According to r2SCAN+rVV10, Ga2AuLa3 (P4/mmm, #123) has an average DOS within approximately ±0.2 eV of the Fermi level of 0.842 states/eV per atom.

At the vdW-DF-cx level, HfInSn (Cmcm) shows an average DOS within approximately ±0.2 eV of the Fermi level of 0.493 states/eV per atom.

At the r2SCAN+SOC level, RhMn2Ge (P4/mmm, #123) shows an average DOS within approximately ±0.2 eV of the Fermi level of 0.476 states/eV per atom, a highest spin moment of any atom of 3.758 μB and a max. abs. orbital moment on a single atom of 0.007 μB.

According to vdW-DF-C09, Ag4CaP2 (Cmmm, #65) (ε_biax = +0.8% in the (001) plane) has an average DOS within approximately ±0.2 eV of the Fermi level of 0.256 states/eV per atom, a strain energy E_s of 0.927 meV per atom and a direction-averaged in-plane stress σ_ip (positive for tension) of 1.022 GPa.

At the r²SCAN level, TiPdAu (I4mm) (-1.5% biaxial strain in the (110) plane) shows an average DOS within approximately ±0.2 eV of the Fermi level of 0.453 states/eV per atom, a ⟨v_F⟩ of 4.114 10⁵ m/s, a strain energy E_s of 8.739 meV per atom and a direction-averaged in-plane stress σ_ip (positive for tension) of -6.125 GPa.

At the HSE level, B2 PdLi ((111) in-plane biaxial strain of +3%, no out-of-plane cell relaxation) shows an average DOS within approximately ±0.2 eV of the Fermi level of 0.168 states/eV per atom, a ⟨v_F⟩ of 13.73 10⁵ m/s, a strain energy E_s of 11.58 meV per atom and a direction-averaged in-plane stress σ_ip (positive for tension) of 4.438 GPa.

According to MS2, alpha-VIr (Cmmm) (+2.4% uniaxial strain along [010]) has an average DOS within approximately ±0.2 eV of the Fermi level of 0.551 states/eV per atom and a ⟨v_F⟩ of 2.957 10⁵ m/s.

According to AM05, NiAs-type ScTe (P63/mmc) (+2% uniaxial strain along [1-100]) has an average DOS within approximately ±0.2 eV of the Fermi level of 0.864 states/eV per atom.

At the HISS level, BaPt2As (I-42d) (at 1 GPa) (remark: doubtful) shows an average DOS within approximately ±0.2 eV of the Fermi level of 0.180 states/eV per atom.

At the OFR2 level, InIr2Hf (I4/mmm, #139) shows an average DOS within approximately ±0.2 eV of the Fermi level of 0.223 states/eV per atom and a ⟨v_F⟩ of 8.894 10⁵ m/s.

According to SCAN, Ni2CaAs2 (I4/mmm, #139) (in the unit cell of CaRu2As2) has an average DOS within approximately ±0.2 eV of the Fermi level of 0.551 states/eV per atom.

According to HSE, Au2Ni3AgIn2 (C222) has an average DOS within approximately ±0.2 eV of the Fermi level of 0.352 states/eV per atom.

According to AM05, Pd3NbTa (Cmcm, #63) (in the unit cell of TaNbAu3) has an average DOS within approximately ±0.2 eV of the Fermi level of 0.739 states/eV per atom.

According to HSE, RuHf2 (P-3m1, #164) has an average DOS within approximately ±0.2 eV of the Fermi level of 0.976 states/eV per atom.

According to HSEsol, Ga3Au2Y (P6/mmm, #191) has an average DOS within approximately ±0.2 eV of the Fermi level of 0.252 states/eV per atom.

At the LAK level, CdZnMg3 (Imm2, #44) (pressure: 2 GPa) shows an average DOS within approximately ±0.2 eV of the Fermi level of 0.262 states/eV per atom.

According to LDA, Al2Nb2Zr (P4/mbm, #127) has an average DOS within approximately ±0.2 eV of the Fermi level of 0.659 states/eV per atom.

According to rMS-RPBEl, Ti2YN3 (I4/mmm, #139) has an average DOS within approximately ±0.2 eV of the Fermi level of 0.402 states/eV per atom.

According to optB88-vdW, YPt5Al2 (I4/mmm) has an average DOS within approximately ±0.2 eV of the Fermi level of 0.248 states/eV per atom.

At the LDA level, Hf3La (Cmmm, #65) shows an average DOS within approximately ±0.2 eV of the Fermi level of 1.309 states/eV per atom and a ⟨v_F⟩ of 3.700 10⁵ m/s.

At the HSE06+D3(BJ) level, LiO8 (C2/m, #12) shows an average DOS within approximately ±0.2 eV of the Fermi level of 0.195 states/eV per atom.

At the GGA-PBEsol level, ZrPt2Se4Te2 (P-3m1) shows an average DOS within approximately ±0.2 eV of the Fermi level of 0.292 states/eV per atom.

At the mBEEF level, RhCa2 (Fm-3m, #225) shows an average DOS within approximately ±0.2 eV of the Fermi level of 0.788 states/eV per atom and a ⟨v_F⟩ of 3.995 10⁵ m/s.

According to HSE, Sc4CuC2S (P-6m2, #187) has an average DOS within approximately ±0.2 eV of the Fermi level of 0.316 states/eV per atom.

At the HISS level, Au8WTa (Cmmm, #65) shows an average DOS within approximately ±0.2 eV of the Fermi level of 0.331 states/eV per atom.

According to revTPSS, NiRhNb (I4mm, #107) has an average DOS within approximately ±0.2 eV of the Fermi level of 0.525 states/eV per atom and a ⟨v_F⟩ of 3.536 10⁵ m/s.

According to vdW-DF2, CSi7 (R3m, #160) has an average DOS within approximately ±0.2 eV of the Fermi level of 0.037 states/eV per atom.

According to HSE, CoWTa2 (Fm-3m, #225) (in the unit cell of Ta2WRu) has an average DOS within approximately ±0.2 eV of the Fermi level of 0.451 states/eV per atom, a spin polarisation of the electronic states near the Fermi level of 46.03 % and a highest spin moment of any atom of 1.822 μB.

At the GGA-PBEsol level, AlGaCo2 (P4/mmm, #123) shows an average DOS within approximately ±0.2 eV of the Fermi level of 0.587 states/eV per atom, a ⟨v_F⟩ of 2.490 10⁵ m/s, a Voigt–Reuss–Hill shear modulus of 97.42 GPa, a Young's modulus E in the Hill approximation of 251.2 GPa, an elastic constant C11 of 271.5 GPa and an elastic constant C12 of 164.5 GPa.

At the LDA level, α-AuTi shows an average DOS within approximately ±0.2 eV of the Fermi level of 0.512 states/eV per atom and a ⟨v_F⟩ of 4.321 10⁵ m/s.

At the LDA level, WMoGe4 (Cmmm, #65) shows an average DOS within approximately ±0.2 eV of the Fermi level of 0.274 states/eV per atom.

At the HISS level, Al2PtHf6 (P-62m, #189) (ε_biax = -1% in the (11-20) plane) shows an average DOS within approximately ±0.2 eV of the Fermi level of 0.512 states/eV per atom, a strain energy E_s of 2.943 meV per atom and a direction-averaged in-plane stress σ_ip (positive for tension) of -2.458 GPa.